Simulation summary

Formula & Symmetry & Functional & Shear modulus G [GPa] & Modulus of elasticity in tension [GPa] \\
\hline
ReHg$_8$As$_7$P$_8$ & P1, No. 1 & r2SCAN+rVV10 & 14 & 38 \\
cadmium zinc sulfide (Cd$_3$ZnS$_4$) & I$\bar{4}$2m, No. 121 & r2SCAN+rVV10 & 20 & 54 \\